DFT results

reaction FeI(CO)4(g) + e⁻ → Fe(CO)4(g) + I⁻(g) by ωB97M-V//ωB97X-D3(BJ) (remark: not checked against measurements; a ground state's spin is unsure) -> minimum energy thermochemically required for the reaction at 0 K -0.75 eV
In-Ga-Zn oxide (amorphous, 1:2:1 metal atomic ratio), O atom (bonded to 1 In, 1 Ga and 1 Zn at 1.79 to 2.11 Å), no defects, quench #1 by r2SCAN (remark: such values missed their lab check; a learned potential made the glass) -> C_Q(¹⁷O) 6.06 MHz, η_Q 0.18
germanium triphosphide in R-3m, cell and coordinates from the r²SCAN meta-GGA by r2SCAN + Boltzmann transport with a constant mean free path (remark: this method missed its lab check) -> 1/(e·abs(mean R_H)) at 295 K 2.81 ×10²² cm⁻³, Hall mobility μ_H at 295 K per nanometer of mean free path 1.01 cm²/Vs
low-density non-crystalline InGaZnO4 (mass density 4.75 g/cm³), O atom (neighbours In at 2.09 Å (which has 4 O), In at 2.10 Å (5 O), In at 2.14 Å (5 O); 2.46 Å from the defect) at an O vacancy holding one H (charge +1; as H on metal; the missing O was bonded to 3 In; nearest metals In at 1.9 Å, In at 2.1 Å, In at 2.1 Å, Zn at 3.2 Å and Zn at 3.4 Å) by r2SCAN ΔSCF (remark: not checked against measurements; a learned potential made the glass; without the cell's charged background, about 0.2 eV higher per unit of positive charge) -> E_B(O 1s) − ⟨E_B(O 1s, defect-free film)⟩ -0.29 eV